transition-state theory on r2SCAN+rVV10 gives the reaction [C2F3O2]* + MoCl5 → Cl* + [C2F3O2]MoCl4 at a full inhibitor layer of CF3COOH (bound by CF3COOH + NH2* → C2O2F3* + NH3; 3.4 per nm²), less one molecule per cell, on amorphous Si3N4 film surface with NH2 and NH site densities of 4.3 and 4.3 nm⁻², respectively (1.16 nm² periodic slab, gas held at 10 Pa) (remark: not checked against measurements; its edge-sharing tetrahedra may be unusually reactive; one patch of a glass that a learned potential made; the slab has a lower form; with estimated vibrations) a log10 of the net rate per site in s⁻¹, ignoring competing reactions (250 °C) of -15.0, a log10 of the net rate per site in s⁻¹, ignoring competing reactions (400 °C) of -11.9 and a log10 of the net rate per site in s⁻¹, ignoring competing reactions (550 °C) of -9.9.
transition-state theory on r2SCAN+rVV10 predicts that the reaction Ru(EtCp)(NC4H4) → C11H12NRu* + H* (by C-H scission; Ru(EtCp)(NC4H4) = (ethylcyclopentadienyl)(pyrrolyl)ruthenium) at a full inhibitor layer of aniline (bound by aniline → C6H6N* + ½ H2; 1.9 per nm²) on Ru (0001), bare (1.57 nm² periodic slab, gas held at 10 Pa) (remark: not checked against measurements; a spectator ligand has slipped on or left its metal; assumes that the H is carried off; no path to this product was searched; the inhibitors move aside, over an unknown barrier; with estimated vibrations) has a log10 of the net rate per site in s⁻¹, ignoring competing reactions (150 °C) of 4.0, a log10 of the net rate per site in s⁻¹, ignoring competing reactions (250 °C) of 4.2 and a log10 of the net rate per site in s⁻¹, ignoring competing reactions (350 °C) of 4.1.
transition-state theory on r2SCAN+rVV10 gives the reaction O-H* + MoCl5 → O-MoCl4* + HCl at a full inhibitor layer of acetic acid (bound by AcOH + OH* → C2H3O2* + H2O; 3.4 per nm²), less one molecule per cell, on amorphous SiO2 with 4.1 OH per nm² (1.45 nm² cell, gas at 10 Pa) (remark: not checked against measurements; one patch of a glass that a learned potential made; the slab has a lower form; with estimated vibrations) a log10 of the net rate per site in s⁻¹, ignoring competing reactions (250 °C) of -2.3, a log10 of the net rate per site in s⁻¹, ignoring competing reactions (400 °C) of -1.9 and a log10 of the net rate per site in s⁻¹, ignoring competing reactions (550 °C) of -1.7.
transition-state theory on rev-vdW-DF2//r2SCAN+rVV10 predicts that the reaction F* + H2 → H* + HF on F-terminated TiN(111) (a full F monolayer on the sites of the next N layer) (0.93 nm² periodic slab, gas held at 10 Pa) (remark: r2SCAN+rVV10 missed its lab check on barriers) has a log10 of the net rate per site in s⁻¹, ignoring competing reactions (150 °C) of -19.8, a log10 of the net rate per site in s⁻¹, ignoring competing reactions (250 °C) of -15.5, a log10 of the net rate per site in s⁻¹, ignoring competing reactions (350 °C) of -12.6 and a log10 of the net rate per site in s⁻¹, ignoring competing reactions (450 °C) of -10.6.
transition-state theory on optB88-vdW//r2SCAN+rVV10 predicts that the reaction Ru(tmm)(CO)3 → C7H5O3Ru* + H* (by C-H scission; Ru(tmm)(CO)3 = tricarbonyl(trimethylenemethane)ruthenium) at a full inhibitor layer of (dimethylamino)trimethylsilane (bound by SiMe3(NMe2) → SiC5H14N* + ½ H2; 2.0 per nm²), less one molecule per cell, on W (110), bare (1.48 nm² periodic slab, gas held at 10 Pa) (remark: not checked against measurements; with estimated vibrations) has a log10 of the net rate per site in s⁻¹, ignoring competing reactions (150 °C) of 4.2, a log10 of the net rate per site in s⁻¹, ignoring competing reactions (250 °C) of 4.2 and a log10 of the net rate per site in s⁻¹, ignoring competing reactions (350 °C) of 4.1.
transition-state theory on r2SCAN+rVV10 predicts that the reaction Hf(NMe2)4 → HfC8H24N4(H)* (in which the surface's O-H bond parts, with what it took from the surface in brackets; Hf(NMe2)4 = tetrakis(dimethylamido)hafnium) at a full inhibitor layer of trimethoxy(propyl)silane (bound by Si(nPr)(OMe)3 + H* → SiC5H13O2* + CH4O; 2.5 per nm²), less one molecule per cell, on amorphous HfO2 with 6.7 OH per nm² (1.19 nm² cell, gas at 10 Pa) (remark: not checked against measurements; one patch of a glass that a learned potential made; the product can fall back, so it assumes a further step that takes 1 s; with estimated vibrations) has a log10 of the net rate per site in s⁻¹, ignoring competing reactions (150 °C) of -11.4, a log10 of the net rate per site in s⁻¹, ignoring competing reactions (250 °C) of -13.2 and a log10 of the net rate per site in s⁻¹, ignoring competing reactions (350 °C) of -14.4.
transition-state theory on r2SCAN+rVV10 predicts that the reaction [C4H9S]* + Hf(MeCp)2Me(OMe) → Me* + [C4H9S]Hf(MeCp)2(OMe) (Hf(MeCp)2Me(OMe) = methoxo(methyl)bis(methylcyclopentadienyl)hafnium) at a full inhibitor layer of butanethiol (bound by BuSH → C4H9S* + ½ H2; 6.1 per nm²), less one molecule per cell, on bare Cu(111) (1.48 nm² cell, gas at 10 Pa) (remark: not checked against measurements; from a constrained structure, not a true saddle; the final products' energy is unknown; with estimated vibrations) has a log10 of the net rate per site in s⁻¹, ignoring competing reactions (150 °C) of -43.9, a log10 of the net rate per site in s⁻¹, ignoring competing reactions (250 °C) of -36.1 and a log10 of the net rate per site in s⁻¹, ignoring competing reactions (350 °C) of -30.9.
transition-state theory on HSE06-D3(BJ)//r2SCAN+rVV10 gives the reaction O-[C3H9Si]* + AlMe3 → O-AlMe2* + [C3H9Si]Me (AlMe3 = trimethylaluminium) at a full inhibitor layer of (dimethylamino)trimethylsilane (bound by SiMe3(NMe2) + H* → SiC3H9* + C2H7N; 2.7 per nm²) on a-Al2O3 with a surface OH coverage of 7.2 per nm² (1.11 nm² periodic slab, gas held at 10 Pa) (remark: not checked against measurements; one patch of a glass that a learned potential made; the slab has a lower form; with estimated vibrations) a log10 of the net rate per site in s⁻¹, ignoring competing reactions (150 °C) of -9.4, a log10 of the net rate per site in s⁻¹, ignoring competing reactions (250 °C) of -8.0 and a log10 of the net rate per site in s⁻¹, ignoring competing reactions (350 °C) of -7.1.
transition-state theory on rev-vdW-DF2//r2SCAN+rVV10 predicts that the reaction MoO2Cl2 → MoOCl2* + O* at a full inhibitor layer of HCOOH (bound by HCOOH → CHO2* + ½ H2; 7.2 per nm²) on Mo (110), bare (1.54 nm² periodic slab, gas held at 10 Pa) (remark: not checked against measurements; from a constrained structure, not a true saddle; the adsorbed precursor is ionized, so this holds only at about one per cell; the product can fall back, so it assumes a further step that takes 1 s; with estimated vibrations) has a log10 of the net rate per site in s⁻¹, ignoring competing reactions (250 °C) of -11.5, a log10 of the net rate per site in s⁻¹, ignoring competing reactions (400 °C) of -12.2 and a log10 of the net rate per site in s⁻¹, ignoring competing reactions (550 °C) of -12.5.